First-principles data

TiMnSb [#129] by r2SCAN → crystal density 6.71 g/cm3, decomposition energy (negative if stable) -25 meV atom⁻¹, cohesive energy of the solid 3.88 eV/atom, density of states at the Fermi level 0.43 per eV per atom
NbSeS [#164] by r2SCAN+rVV10 → crystal density 5.38 g/cm3, decomposition energy (negative if stable) 11 meV atom⁻¹, cohesive energy of the solid 5.30 eV/atom, density of states at the Fermi level 0.39 per eV per atom
MgSb<sub>2</sub>Se<sub>4</sub> [#12] by r2SCAN+rVV10 → crystal density 5.18 g/cm3, decomposition energy (negative if stable) -3 meV atom⁻¹, cohesive energy of the solid 3.23 eV/atom
Cd<sub>2</sub>ZnSe<sub>2</sub>S [#8] by r2SCAN → crystal density 5.22 g/cm3, decomposition energy (negative if stable) 30 meV atom⁻¹, cohesive energy of the solid 2.74 eV/atom
β-TaON by r2SCAN+rVV10 → crystal density 11.02 g/cm3, decomposition energy (negative if stable) -81 meV atom⁻¹, cohesive energy of the solid 7.57 eV/atom
HgAl2Te4 [I-4] by r2SCAN+rVV10 → crystal density 5.65 g/cm3, decomposition energy (negative if stable) -29 meV atom⁻¹, cohesive energy of the solid 3.06 eV/atom; vs experiment: density = 5.81 g/cm³ (defect chalcopyrite, structure assignment uncertain)
ZnIn<sub>2</sub>SnAs<sub>4</sub> [#121] by r2SCAN → crystal density 5.51 g/cm3, decomposition energy (negative if stable) 7 meV atom⁻¹, cohesive energy of the solid 2.95 eV/atom
Rb<sub>2</sub>AgScF<sub>6</sub> [#225] by r2SCAN → crystal density 4.24 g/cm3, decomposition energy (negative if stable) -1 meV atom⁻¹, cohesive energy of the solid 4.54 eV/atom
OsTe<sub>2</sub> [#58] by r2SCAN → crystal density 10.61 g/cm3, decomposition energy (negative if stable) -146 meV atom⁻¹, cohesive energy of the solid 4.37 eV/atom
In<sub>2</sub>BiP [#122] by HSE06 → crystal density 6.22 g/cm3, decomposition energy (negative if stable) 45 meV atom⁻¹
RhSbS [P213] by r2SCAN+rVV10 → crystal density 7.71 g/cm3, decomposition energy (negative if stable) -135 meV atom⁻¹, cohesive energy of the solid 4.59 eV/atom; vs experiment: density = 7.79 g/cm³ (pyrite type, 298 K, ordered, X-ray density)
beta-Sr2SiO4 [P21/c] by r2SCAN → crystal density 4.54 g/cm3, decomposition energy (negative if stable) -59 meV atom⁻¹, cohesive energy of the solid 6.08 eV/atom; vs experiment: Sr2SiO4 (phase not stated): density = 4.5 g/cm³
Cu<sub>2</sub>CdGeTe<sub>3</sub>S [#8] by r2SCAN+rVV10 → crystal density 5.85 g/cm3, decomposition energy (negative if stable) 34 meV atom⁻¹, cohesive energy of the solid 3.29 eV/atom
Sr<sub>6</sub>MgSn(BO<sub>3</sub>)<sub>6</sub> [#148] by r2SCAN → crystal density 4.39 g/cm3, decomposition energy (negative if stable) 13 meV atom⁻¹, cohesive energy of the solid 6.17 eV/atom
BaZnF<sub>4</sub> [#36] by r2SCAN → crystal density 5.21 g/cm3, decomposition energy (negative if stable) 2 meV atom⁻¹, cohesive energy of the solid 4.58 eV/atom
Pd6AuTe [Fm-3m] by r2SCAN → crystal density 12.48 g/cm3, decomposition energy (negative if stable) 34 meV atom⁻¹, cohesive energy of the solid 3.94 eV/atom, density of states at the Fermi level 0.84 per eV per atom
TlHoTe4 [P4/nbm] by r2SCAN → crystal density 7.26 g/cm3, decomposition energy (negative if stable) 19 meV atom⁻¹
AgGaSnSe<sub>4</sub> [#82] by r2SCAN+rVV10 → crystal density 5.44 g/cm3, decomposition energy (negative if stable) 11 meV atom⁻¹, cohesive energy of the solid 3.40 eV/atom; vs experiment: AgGaSnSe4 (tetragonal): density = 5.419 g/cm³ (calculated from X-ray cell)
Na<sub>2</sub>Ba<sub>2</sub>In [#139] by r2SCAN → crystal density 3.35 g/cm3, decomposition energy (negative if stable) 4 meV atom⁻¹, cohesive energy of the solid 1.98 eV/atom, density of states at the Fermi level 0.72 per eV per atom
Dy [#194] by optB86b-vdW → crystal density 8.98 g/cm3, decomposition energy (negative if stable) 6 meV atom⁻¹, density of states at the Fermi level 1.30 per eV per atom; vs experiment: Dy (hexagonal, P63/mmc): density = 8.54 g/cm³
HgSbP [#156] by r2SCAN+rVV10 → crystal density 8.17 g/cm3, decomposition energy (negative if stable) 122 meV atom⁻¹, cohesive energy of the solid 2.24 eV/atom, density of states at the Fermi level 0.26 per eV per atom
Y10Sn3Te3 [P-62m] by r2SCAN+rVV10 → crystal density 6.13 g/cm3, decomposition energy (negative if stable) 28 meV atom⁻¹, cohesive energy of the solid 4.86 eV/atom, density of states at the Fermi level 0.55 per eV per atom
Ta<sub>5</sub>B<sub>12</sub> [#166], non-spin-polarized by optB86b-vdW → crystal density 10.72 g/cm3, density of states at the Fermi level 0.132 per eV per atom
NdAg₂Si₂ [I4/mmm, No. 139] by r2SCAN → crystal density 7.23 g/cm3, decomposition energy (negative if stable) -27 meV atom⁻¹, density of states at the Fermi level 0.22 per eV per atom